Simulation summary

## BaSrZr2O6 (space group Pmm2), +2.4% uniaxial strain along [001], other dimensions held
DFT (LDA) results
average distance from each atom to its closest neighbor: 2.187 Å
shortest Zr–X distance (X in the first shell): 2.030 Å
maximum first-shell Zr–neighbour separation r_max: 2.215 Å

## Mg2CdZnO4 (space group P4/mmm, No. 123), (110) plane strained biaxially by +2%, remaining dimensions unchanged
DFT-PBEsol results
average distance from each atom to its closest neighbor: 2.223 Å
shortest Mg–X distance (X in the first shell): 2.223 Å
maximum first-shell Mg–neighbour separation r_max: 2.245 Å

## SnC (space group I-4m2), on the lattice of GeC
DFT-PBEsol results
average distance from each atom to its closest neighbor: 1.890 Å
average Sn-site bond length (first coordination sphere): 1.979 Å

## HfGe (space group F-43m, No. 216), fixed PbGe cell
DFT-PBE results
average distance from each atom to its closest neighbor: 2.793 Å
mean Hf-site bond distance (CN = 4): 2.793 Å

## TaNbP2 (space group R-3m), on the lattice of TaNbAs2
DFT-r2SCAN results
average distance from each atom to its closest neighbor: 2.617 Å
mean P-site bond distance (CN = 6): 2.626 Å

## Ca2In2O5 (space group Ima2, No. 46), (001) plane strained biaxially by +1%, remaining dimensions unchanged
DFT-PBE results
average distance from each atom to its closest neighbor: 2.157 Å
shortest In–X distance (X in the first shell): 2.061 Å
maximum first-shell In–neighbour separation r_max: 2.295 Å

## PdSnSb2 (space group R3m), +1.5% shear strain between [11-20] and [1-100]
DFT-PBEsol results
average distance from each atom to its closest neighbor: 2.649 Å
shortest Pd–X distance (X in the first shell): 2.585 Å
maximum first-shell Pd–neighbour separation r_max: 2.614 Å

## Sb4OSe4Te (space group Cm, No. 8), (100) plane strained biaxially by -1.5%, remaining dimensions unchanged
PBE+D3(BJ) results
average distance from each atom to its closest neighbor: 2.633 Å
shortest Te–X distance (X in the first shell): 2.929 Å
maximum first-shell Te–neighbour separation r_max: 3.401 Å

## Cu2InAlO4 (space group Imm2), -3% biaxial strain in the (100) plane, other dimensions held
DFT-PBEsol results
average distance from each atom to its closest neighbor: 1.834 Å
shortest In–X distance (X in the first shell): 2.103 Å
maximum first-shell In–neighbour separation r_max: 2.137 Å

## CuCo2O2S2 (space group Imma, No. 74), +1% [001] uniaxial strain, lateral dimensions fixed
DFT-PBEsol results
average distance from each atom to its closest neighbor: 2.025 Å
shortest Cu–X distance (X in the first shell): 2.080 Å
maximum first-shell Cu–neighbour separation r_max: 2.242 Å

## GeSiO4 (space group Cmmm, No. 65), +3% [010] uniaxial strain, lateral dimensions fixed
DFT-PBEsol results
average distance from each atom to its closest neighbor: 1.817 Å
shortest Si–X distance (X in the first shell): 1.807 Å
maximum first-shell Si–neighbour separation r_max: 1.812 Å

## Li3La (space group P4/mmm, No. 123)
DFT-r2SCAN results
remark: doubtful
average distance from each atom to its closest neighbor: 3.213 Å
unit-cell edge length a: 4.544 Å
minimum distance from La to any other atom: 3.213 Å

## tungsten(IV) selenide, two-dimensional structure
DFT-PBE results
average distance from each atom to its closest neighbor: 2.550 Å
out-of-plane distance between the outermost atoms: 3.361 Å
unit-cell edge length a: 3.322 Å
mean Se-site bond distance (CN = 3): 2.550 Å

## HfZrSiGe (space group Pm, No. 6), fixed HfTiSiGe cell
DFT-PBEsol results
average distance from each atom to its closest neighbor: 2.533 Å
mean Zr-site bond distance (CN = 7): 2.713 Å

## InGa2N2Sb (space group Imm2, No. 44), (001) plane strained biaxially by +2%, remaining dimensions unchanged
DFT-PBEsol results
average distance from each atom to its closest neighbor: 2.182 Å
shortest Ga–X distance (X in the first shell): 1.925 Å
maximum first-shell Ga–neighbour separation r_max: 1.940 Å

## HfTiNbVN4 (space group P2/m), on the lattice of HfTiTaNbN4
DFT-PBEsol results
average distance from each atom to its closest neighbor: 2.182 Å
mean V-site bond distance (CN = 6): 2.187 Å